Simulation summary

## AlCu7Pd2Sn2 [Imm2]
PET-OMat-S (machine-learned potential) results
formation energy: -0.19 eV/atom

## Fe2MoS8W5 [P1]
hybrid DFT (HSE06) results
remark: doubtful: it includes the strain energy of another functional's geometry
formation energy: -0.56 eV/atom

## V4W5 [I4/mmm]
hybrid DFT (HSE06) results
formation energy: -0.09 eV/atom

## Ir5V [Cmmm]
r2SCAN+SOC results
remark: doubtful: it includes the strain energy of another functional's geometry
formation energy: -0.35 eV/atom

## Lu4Co2Sn5 [C2/m]
DFT (LDA) results
remark: doubtful: it includes the strain energy of another functional's geometry
formation energy: -0.56 eV/atom

## Pd3PtSc2Zn3 [Cm]
PET-OMat-S (machine-learned potential) results
formation energy: -0.76 eV/atom

## Pb3SSeTe [C2/m]
r2SCAN+rVV10 results
remark: doubtful: it includes the strain energy of another functional's geometry
formation energy: -0.62 eV/atom

## LiNbO3-type LiO3Ta
RPA@r2SCAN results
remark: doubtful: it includes the strain energy of another functional's geometry
formation energy: -2.90 eV/atom
lab value: formation enthalpy = -1419.2 kJ/mol (hexagonal, 298 K)

## Tl2HgGeTe4 [I-42m]
DFT (r2SCAN) results
formation energy: -0.25 eV/atom

## Ba2CdSb2 [Cmc21]
hybrid DFT (HSE06) results
formation energy: -1.04 eV/atom

## Co3Ge3NiSiTi2 [P1]
PET-OMat-S (machine-learned potential) results
formation energy: -0.37 eV/atom

## Na2PS4Tl [I-42m]
r2SCAN+rVV10 results
formation energy: -0.91 eV/atom